DFT results

ZrAl2Si in #63 by PBEsol → softest optical mode frequency at q = 0 (negative if unstable) 130.2 1/cm, electron-phonon interaction constant lambda 0.329, electronic mean free path ℓ at room temperature 8.606 nm
Ba2HfTiRh2P4 in #21 by SevenNet-l3i5 (machine-learned potential) → average volume per atom 21.8 Å^3/atom
γ-magnesium orthosilicate, ε_biax = -3.6% in the (001) plane by HSE06 → computed direct band gap 7.401 eV [expt.: unstrained Mg2SiO4 (forsterite, Pnma): band gap = 8.8 eV]
AgMg2Ga in #160 by PBEsol → enthalpy of formation -0.12 eV/atom
WMo2Cr in #216, ε_biax = -2.25% in the (001) plane by PBEsol → energy difference ΔE with respect to the unstrained lattice 27.16 meV atom⁻¹, direction-averaged in-plane stress σ_ip (positive for tension) -13.57 GPa
InGa3N3As in #8, ε_biax = +3% in the (010) plane by r2SCAN+D3(BJ) → computed band gap 0.00 eV
AuAsTe4 in C2/m by vdW-DF3-opt1 → average volume per atom 26.7 Å^3/atom
Cu2ZnPbS4 in I-42m by PBEsol → elastic tensor component C33 91.69 GPa, elastic tensor component C44 34.06 GPa, polycrystalline Poisson's ratio ν (Hill average) 0.348, polycrystalline longitudinal sound velocity 4.411 km s⁻¹, polycrystalline transverse sound velocity 2.127 km s⁻¹, elastic-constant Debye temperature T_D 261.5 K